r²SCAN predicts that HgGeF₆ (space group R-3) has a formation enthalpy of -2.28 eV per atom.
r²SCAN+D4 predicts that (As4S6)(S8)3 (space group P1) has a formation enthalpy of -0.01 eV per atom.
r²SCAN+rVV10 predicts that MnTb₇Br₁₂ (space group R-3) has a formation enthalpy of -1.74 eV per atom.
r²SCAN gives Hg₇Pd₃ (space group Im-3m) a formation enthalpy of -0.09 eV per atom.
r²SCAN+rVV10 predicts that Mg5P2ON6 (space group Cmc21) has a formation enthalpy of -1.41 eV per atom.
r²SCAN gives Cu₂Sr₃F₁₂ (space group Ia-3d) a formation enthalpy of -3.01 eV per atom.
HSE06 predicts that Cu4SiP8 (space group I41/a) has a formation enthalpy of -0.20 eV per atom.
r²SCAN+rVV10 predicts that AlGaIn₂P₄ (space group I-4) has a formation enthalpy of -0.48 eV per atom.
r²SCAN predicts that RhRu₇Ge₁₂ (space group P-4) has a formation enthalpy of -0.31 eV per atom.
r²SCAN gives Ru₃Mn (space group P6₃/mmc) a formation enthalpy of -0.03 eV per atom.
r²SCAN+rVV10 gives Tl2Zr4Te5 (space group R3m) (no spin) a formation enthalpy of -0.85 eV per atom.
r²SCAN predicts that MgYO (space group Cmce) has a formation enthalpy of -2.13 eV per atom.
r²SCAN predicts that Ag₂Y₇CaGeSi₆As₃ (space group Cm) has a formation enthalpy of -0.99 eV per atom.
r²SCAN gives FeAgCl₃ (space group R-3) a formation enthalpy of -0.90 eV per atom.
r²SCAN+rVV10 gives NdKCl₄ (space group P4/nbm) a formation enthalpy of -2.52 eV per atom.
r²SCAN gives GaZnRu₂Sc₄ (space group P4/mmm) a formation enthalpy of -0.58 eV per atom.